First-principles data

We ran r2SCAN on zirconium boride in #191 (AlB2-type structure, in shear on (11-22) along [-1-123], other stresses relaxed) and found that its distance between the Zr-B neighbours that the load stretches most (at 0% shear strain) is 2.549 Å, its distance between the Zr-B neighbours that the load stretches most (at 1.4% shear strain) is 2.554 Å, its distance between the Zr-B neighbours that the load stretches most (at 3.5% shear strain) is 2.563 Å, its distance between the Zr-B neighbours that the load stretches most (at 7% shear strain) is 2.582 Å, its distance between the Zr-B neighbours that the load stretches most (at 10.5% shear strain) is 2.605 Å and its distance between the Zr-B neighbours that the load stretches most (at 14% shear strain) is 2.634 Å.
When a Zn atom (bonded to 4 O; 3.85 Å from the defect) at an O vacancy (charge 0; the missing O was bonded to 1 In and 3 Zn; nearest metals In at 1.3 Å, Zn at 1.7 Å, Zn at 2.4 Å, Zn at 2.6 Å and Zn at 3.5 Å) in amorphous InZnO_x (In/Zn = 1/2) is calculated with HSE06 on r2SCAN geometries (remark: such values missed their lab check; a learned potential made the glass), the quadrupole coupling C_Q of ⁶⁷Zn is -21.7 MHz.
When the gas-phase dissociative electron attachment e⁻ + MoCl5(NMe3) → MoCl4(NMe3)⁻ + Cl is calculated with r2SCAN-D4//ωB97X-D3(BJ) (remark: not checked against measurements), the thermochemical threshold energy at 0 K is -0.43 eV.
We ran r2SCAN on GaAs (space group F-43m) doped with 6.9×10²⁰ cm⁻³ Cd occupying 3.12% of the Ga sublattice (periodic array of neutral dopants, at the undoped r2SCAN lattice, no spin-orbit coupling) (remark: not checked against measurements) and found that its band velocity relative to the undoped band's (corrected for the array's band folding, at the Fermi surface) is 0.98, its spectral weight kept by the unfolded band (at the Fermi surface) is 86 %, its share of the band on Cd (at the Fermi surface) is 3.8 % and its share of the band on the replaced atom before doping (at the Fermi surface) is 0.9 %.
We ran r2SCAN on wurtzite Al<sub>0.67</sub>Sc<sub>0.33</sub>N with 6.25% Ca on the cation sublattice compensated by V_N on 2.08% of N sites (stress-free, one quasi-random Al29Sc16Ca3N47 cell) and found that its longitudinal sound speed along c at open circuit is 8.63 km/s.
We ran r2SCAN+rVV10 on SiMe3(NHSiMe3) adsorbed on α-cristobalite SiO2(101) with 4.9 Si-CH3 per nm² (coverage 0.61 per nm², intact) and found that its net Bader charge on the adsorbate is 0.01 e and its vacuum level shift on adsorption is 0.11 eV.
We ran r2SCAN ΔSCF on r2SCAN+rVV10 geometries on a surface Ir atom (bonded to 9 Ir, and to C of the adsorbate; 0.1 Å above the adsorbate-free surface's top heavy atom) beside the adsorbed product of the step NMe2* → NMe* + CH3* (earlier: NMe2 is adsorbed alone) on bare Ir(111) surface (coverage 0.98 per nm²) (remark: its lab check passed, but had no case like this; the product may have lower forms) and found that its core-level Ir 4f7/2 binding energy (from the Fermi level, calibrated to one measured line) is 60.44 eV, its core-level Ir 4f7/2 binding-energy shift (relative to the substrate's own line) is -0.37 eV, its initial-state part of the Ir 4f7/2 shift (relative to the substrate's own line) is -0.49 eV and its final-state (screening) part of the Ir 4f7/2 shift (relative to the substrate's own line) is 0.12 eV.
When the Y_Hf defect at the head-to-tail 90° (011) domain wall in Pca21 Hf<sub>0.5</sub>Zr<sub>0.5</sub>O<sub>2</sub> (a twin that exchanges b and c, by the operation (a,c,b), cations ordered in planes that alternate along a, charge -1, defect at (0, 0, 0) of the non-polar parent's cell, one defect per 75 Å² of wall) is calculated with PBEsol on r2SCAN+rVV10 geometries (remark: not checked against measurements; the periodic cell distorts the wall's potential step; uncorrected for its images' field, which can attract the wall), the size of its energy difference between the two domains is 0.001 eV.
We ran r2SCAN ΔSCF on r2SCAN+rVV10 geometries on a Cl atom (in ClH2Si; bonded to Si) of reacted SiH3Cl (split into ClH2Si (on Cu) and H (on Cu)) on bare Cu(111) surface (coverage 1.14 per nm²) (remark: its lab check passed, but had no case like this; other products may be lower) and found that its core-level Cl 2p3/2 binding energy (from the Fermi level, calibrated to one measured line) is 198.89 eV.
When an antiparallel bilayer of SnS2 on HfS2 in AbC CbA stacking (sites lettered from the bottom, anions in capitals, strained to a common lattice) is calculated with rev-vdW-DF2 (remark: not checked against measurements), the electrostatic potential step (vacuum above minus below) is 64.5 mV.
When acetone adsorbed on bare TiN(100) (coverage 0.86 per nm², intact) is calculated with rev-vdW-DF2 (remark: the same calculation in r2SCAN+rVV10 missed its lab check), the adsorption energy (negative if bound) is -0.96 eV.
We ran LDA on monoclinic HfO<sub>2</sub> (P21/c) alloyed with Ce at 6.25% of the metal sites (stress-free, one quasi-random Hf30Ce2O64 cell) (remark: not checked against measurements) and found that its mean optical permittivity is 5.14.
When Hf(NMe2)4 adsorbed on bare β-Mo2N(001) (coverage 0.69 per nm², intact) is calculated with rev-vdW-DF2 (remark: the same calculation in r2SCAN+rVV10 missed its lab check; the surface is metastable, as it has a lower form), the adsorption energy (negative if bound) is -3.57 eV.
When the reaction Al(HCOO)2* + F* → Al vacancy + AlF(HCOO)2(g) at a top Al atom (originally bonded to 5 F) on amorphous AlF3 (1.39 nm² cell) is calculated with ωB97M-V//r2SCAN+rVV10 (remark: not checked against measurements; a state may be metastable; one site of one small amorphous model), the desorption energy of the etch product is 4.11 eV.
When a Ga-for-Ge substitution (GaGe) in orthorhombic germanium monoselenide (with the pure elements as reservoirs) is calculated with r2SCAN+rVV10 with HSE06 band edges (remark: not checked against measurements), the formation energy with Fermi level in mid gap is -0.15 eV and the most stable charge with Fermi level in mid gap is -1 e.
We ran r2SCAN+rVV10 on the reaction [C5H7O2]* + Ru(tmm)(CO)3 → [C5H7O2]Ru(tmm)(CO)2* + CO (Ru(tmm)(CO)3 = tricarbonyl(trimethylenemethane)ruthenium) at a full inhibitor layer of acetylacetone (enol) (bound by Hacac + OH* → C5H7O2* + H2O; 3.1 per nm²), less one molecule per cell, on amorphous Ta2O5 with 4.7 OH per nm² (1.27 nm² cell) (remark: one patch of a glass that a learned potential made; the slab has a lower form) and found that its reacting Ru-O distance at the transition state is 2.85 Å and its reacting Ru-C distance at the transition state is 2.81 Å.
We ran LAK ΔSCF on r2SCAN geometries on an O atom (of a hydroxyl; neighbours Zn at 2.03 Å (which has 5 O), In at 2.18 Å (6 O), In at 2.36 Å (6 O); H at 1.000 Å; 1.0 Å from the defect) at interstitial H (charge -1; as a hydroxyl; nearest metals Zn at 2.5 Å, In at 2.6 Å, In at 2.8 Å, In at 2.9 Å and In at 2.9 Å) in amorphous InZnO_x (In/Zn = 5/1) (remark: a learned potential made the glass; it may ionize in a larger cell; metals trap two of the electrons, and in HSE06 such forms are almost never as stable as charge +1; includes a lasting rearrangement of the glass; without the cell's charged background, about 0.2 eV higher per unit of positive charge) and found that its core-level O 1s binding-energy shift (relative to its element's mean in the defect-free film) is 1.03 eV.
When the intermediate in the aqueous cleavage of the Si-O bond of Si(OSi(OH)3)F2-OSi(OH)3 (a cluster model of SiO2) by H3PO4 (3 further explicit waters, etchant at 1 mol/L, associative path; at this point: adduct) is calculated with ωB97M-V/SMD//B3LYP-D4, the Si-O Wiberg bond order (bond to the leaving group) is 0.67, the intrinsic atomic orbital charge on the central Si is 1.98 e and the intrinsic atomic orbital charge on the leaving O is -1.02 e.
We ran r2SCAN+rVV10 on the reaction Mg-O + H2O → Mg-OH + H-O of one molecule with one Mg-O bond in amorphous CaMgSi2O6 (at one 2.01 Å bond picked as typical, with the attacked Mg bonded to 6 O, and the leaving O to 1 Si, 2 Mg and 1 Ca at angles of 100°, 110° and 126° to the bond, with the molecule beside it, before it reacts) (remark: a learned potential made the glass; other bonds change too) and found that its Bader charge of the attacked Mg is 1.69 e, its Bader charge of the leaving O is -1.60 e, its Bader charge of the molecule's O is -1.34 e and its Bader charge of the transferred H is 0.64 e.
We ran optB86b-vdW on r2SCAN geometries on Na migration by the vacancy mechanism in WSi2 in I4/mmm (on Si's site, paired with a vacancy of Si, rich limits set by the pure elements or spontaneous vacancies, ignoring other compounds) (remark: the same calculation in r2SCAN missed its lab check; may not be converged with the cell's size; diffusion in real samples may be far faster) and found that its activation energy of diffusion with equilibrium vacancies (W-rich) is 2.40 eV and its activation energy of diffusion with equilibrium vacancies (Si-rich) is 2.86 eV.
We ran PBE0-D3(BJ)//ωB97X-D3(BJ) on gaseous cyclohexene and found that its vertical ionization energy is 8.89 eV and its adiabatic ionization energy is 8.52 eV.
We ran transition-state theory on r2SCAN+rVV10 on tetrakis(dimethylamido)hafnium adsorbed on a full inhibitor layer of pyridine (bound by pyridine → C5H4N* + ½ H2; 4.6 per nm²) on pristine Mo(110) (1.54 nm² cell, gas at 10 Pa) (remark: not checked against measurements; with estimated vibrations) and found that its log10 of the equilibrium fractional coverage by the intact molecule, ignoring reactions (250 °C) is -9.4.
We ran PBE0-D3(BJ) on r2SCAN+rVV10 geometries on the reaction Hf-O + NH3 → Hf-NH2 + H-O of one molecule with one Hf-O bond in HfO<sub>2</sub> glass (at one 2.25 Å bond picked as typical, with the attacked Hf bonded to 6 O, and the leaving O to 3 Hf at angles of 106° and 140° to the bond) (remark: a learned potential made the glass; the attacked bond doesn't fully break) and found that its theoretical gap of the cell at Γ (at the transition state) is 6.08 eV and its theoretical gap of the cell at Γ (in the product) is 5.89 eV.
When gaseous ReF (name: rhenium monofluoride) is calculated with binary-encounter-Bethe (BEB) theory on Hartree-Fock orbitals with an ωB97M-V threshold (remark: not checked against measurements; its ionization threshold is unsure; Hartree-Fock's electronic state may differ from DFT's; a ground state's spin is unsure), the peak total electron-impact ionization cross section is 5.98 Å² and the electron energy at the peak of the ionization cross section is 78 eV.